r2SCAN predicts that LaOS (Cmce, no. 64) has a net moment of 0.0 μB/atom.
r2SCAN gives Y7Zr8NbN16 (P-1) a net moment of 0.0 μB/atom.
r2SCAN gives Bi16Sn15RuO56 (P-1) (remark: the magnetic order is undecided) a net moment of 0.0 μB/atom.
r2SCAN predicts that Hf2MoHg (P4/mmm, no. 123) has a net moment of 0.0 μB/atom.
r2SCAN gives CuGeAsS (Pca21, no. 29) a net moment of 0.0 μB/atom.
r2SCAN+rVV10 predicts that ullmannite-type PdSbTe has a net moment of 0.0 μB/atom.
r2SCAN predicts that Zr3In2N (P4132) (remark: the magnetic order is undecided) has a net moment of 0.1 μB/atom.
r2SCAN predicts that Bi24V2O41 (P222) has a net moment of 0.0 μB/atom.
r2SCAN+rVV10 predicts that RbInTe2 (I4/mcm) has a net moment of 0.0 μB/atom.
r2SCAN gives ZrCo3Ga2 (P-3m1, no. 164) a net moment of 0.0 μB/atom.
HSE06 gives scheelite-type YAsO4 a net moment of 0.0 μB/atom.
r2SCAN gives SmLu3 (P63/mmc, no. 194) (remark: 4f moments left out; the magnetic order is undecided) a net moment of 0.5 μB/atom.